Calculated properties

HSE run on m-ZrO₂, pair made of a Ge-on-Zr substitution and a Ge-on-Zr substitution, charge +1, spin 1/2, about Ci symmetry, nucleus: Zr with 7 O at 2.03 to 2.44 Å, 3.92 Å from the atom with the most spin, mean of 2 alike (remark: the isotropic part lacks core polarization) finished: axial ⁹¹Zr hyperfine coupling b (A∥ = a + 2b) = -0.30 MHz
r²SCAN on HSE06 geometries run on ZrSiO4 (I41/amd), vacancy of O next to a vacancy of O, charge -3, spin 1/2, about C1 symmetry, nucleus: Zr with 6 O at 2.13 to 2.72 Å and 1 Zr at 3.09 Å, 3.09 Å from the atom with the most spin (remark: hardly checked against measurements for such a metal; the orbital term is left out, and may be large; the isotropic part lacks core polarization; in a test radical the isotropic part was over 25% off the all-electron value) finished: axial ⁹¹Zr hyperfine coupling b (A∥ = a + 2b) = -9.79 MHz
HSE run on HfZrO4 (Pc), Sc on Hf's site next to Si on Hf's site, polar orthorhombic phase, Hf and Zr in alternate (001) planes, charge 0, spin 1/2, about C1 symmetry, nucleus: Zr with 7 O at 2.01 to 2.50 Å, 2.5 Å from the atom with the most spin (remark: a lower, rearranged state exists; the isotropic part lacks core polarization) finished: axial ⁹¹Zr hyperfine coupling b (A∥ = a + 2b) = -0.35 MHz
HSE run on wurtzite AlN (P63mc), Sc on Al's site next to Zr on Al's site, charge -1, spin 1, about Cs symmetry, nucleus: Zr with 5 N at 2.09 to 2.71 Å, part of the defect and with the most spin (remark: hardly checked against measurements for such a metal; the orbital term is left out, and may be large; the isotropic part lacks core polarization) finished: axial ⁹¹Zr hyperfine coupling b (A∥ = a + 2b) = -6.87 MHz